{"compound": "Ir", "space_group": "Fm-3m", "system": "cleavage through a sheet of Li on Ir sites in the (111) plane, 3.91 Li per nm² or 1 per 4 primitive cells of the plane, neutral cell, cut between atomic planes 2.22 Å apart", "method": "r²SCAN", "remark": "not checked against measurements", "change in unrelaxed cleavage energy per Li atom with respect to the pristine crystal [eV]": 0.16, "maximum traction under rigid separation [GPa]": 40.7, "relative change in peak traction with respect to the pure crystal [%]": -4.2}